Simulation summary

Hf3TiO2N4 (Ibca), gap: HSE06, wavelength: 2000, pitch: 900, height: 1000 | Meep, on r²SCAN with the gap of HSE06 | flat-lens zone efficiency η under 2000 nm illumination 68 %